Simulation summary

compound; symmetry; system; theory; remark; result
hafnium tungsten nitride HfW3N2; P4mm; neutral missing nitrogen atom (next to 4 Hf and 2 W), 24-atom cell; HSEsol; -; density of states within about 0.4 eV of the Fermi level 0.302 states/eV per atom
lanthanum cobalt aluminum silicide La3CoAl3Si2; -; film, in (10-10) orientation,, about 12 Å thick (on the ordered crystal's own axes), with Sc for the outermost La; DFT-PBEsol; -; "mean distance to the nearest neighbour 2.619 Å; height between the outermost atoms 10.16 Å; distance from a replaced site to the nearest atom of the rest of the film 2.574 Å"
TiFePd4; Cmmm; neutral Pd-on-Fe antisite, 36-atom cell; DFT-HSE06; -; "density of states within about 0.4 eV of the Fermi level 0.388 states/eV per atom; spin polarisation near the Fermi level -24.85 %; net spin moment of the cell 17.17 μB; largest spin moment on one atom 3.481 μB"
titanium tungsten aluminum carbide Ti4WAl2C3; R3m; -; optB86b-vdW; -; density of states within about 0.4 eV of the Fermi level 0.356 states/eV per atom
KNaGdTaO5; P4/nmm; oxygen-site fluorine (4-fold site), 1 in 20; DFT-HSE06; -; "calculated widest gap near the Fermi level 4.902 eV; calculated gap between filled and empty levels 0.000 eV"
Sn5S8Se2; C2/m; -; HSE06+D3(BJ); doubtful: the k-points may have missed a band edge, or a crossing of bands; mean electron mass 0.41 m_e
Rb2K2HClBr2; P2/m; -; DFT-HSE06; -; energy of mixing from K4HClBr2 and Rb4HClBr2 in the P2/m structure 8.816 meV/atom
V11Pt intermetallic; Immm; -; r²SCAN+SOC; -; density of states within about 0.4 eV of the Fermi level 1.100 states/eV per atom
zirconium tungsten molybdenum sulfide ZrWMo2S8; P-6m2; molybdenum-site iron, 1 in 6; r²SCAN+rVV10; -; substitution energy 3.37 eV
V2PtSi2; P4/mbm; (100) surface, 12.4 Å film; DFT-PBEsol; -; net moment 0.19 μB/atom
hafnium niobium carbide Hf4Nb3C7; C2/m; -; DFT-PBEsol; -; energy of formation -0.89 eV/atom
tungsten titanium oxide WTiO4; P21212; (100) face, 7.0 Å film; DFT-PBEsol; doubtful: the average over energy may be far from the value at the Fermi level itself, and can even change the other way; density of states within about 0.2 eV of the Fermi level 0.557 states/eV per atom
CsTiSeS2; P-1; (100) face, 21.5 Å film; DFT-r2SCAN; -; ionization energy 5.23 eV
IrPTe; P21/c; (001) face, 9.1 Å film; DFT-PBEsol; -; surface energy 1.14 J/m2
Ba4PdAu intermetallic; C2/c; (001) face, 6.4 Å film; DFT-PBEsol; -; calculated band gap 0.00 eV
AgOF; C2/m; (010) face, 7.2 Å film; HISS; doubtful: the cells may be in different spin or electronic states, so their differences needn't come from the stated change; ionization energy 6.69 eV
K2Li2SSe; P4mm; sulfur-site arsenic, 1 in 4; DFT (LDA); -; "net spin moment of the cell 1 μB; largest spin moment on one atom 0.243 μB"
Sr2NbSbO7; Cm; -; SevenNet-l3i5 (machine-learned potential); -; energy of formation -2.45 eV/atom
rubidium sodium bromide Rb2Na3Br5; C2/m; -; r²SCAN+D3(BJ)-ATM; -; calculated smallest direct gap 4.697 eV
Fe4Pd5 intermetallic; I4/mmm; (100) face, 8.0 Å film; GAM; doubtful: it includes the strain energy of another functional's geometry; surface energy 1.53 J/m2
strontium metasilicate (SrSiO3); Pm-3m; strontium-site yttrium, 1 in 8; DFT-r2SCAN; -; "lattice constant a 3.679 Å; mean distance from the doped site to its 12 nearest neighbours 2.540 Å; change in volume per atom 1.718 %"
lanthanum tin oxide La5Sn2O12; C2/m; neutral missing tin atom, 38-atom cell, from the pure elements; DFT-HSE06; doubtful: it includes the strain energy of another functional's geometry; defect formation energy 11.02 eV
magnesium tin telluride MgSn5Te6; C2/m; (010) face, 13.2 Å film; DFT-HSE06; -; electron affinity 3.87 eV
Mg2TeSe; P4/mmm; -; DFT (LDA); doubtful: it includes the strain energy of another functional's geometry; energy of mixing from MgSe and MgTe in the Fm-3m structure 54.37 meV/atom